Formula	Case	Method	Remark	Stable charge across the gap of Si0.75Ge0.25 [e]
Si dangling bond (backed by three Si) with added H near the interface of SiO2 on Si0.75Ge0.25(001) strained to Si	0.8 Å into the Si0.75Ge0.25 from interface 2	r²SCAN	one site in one model; shallow levels aren't counted; a lower structure may be missing	0.00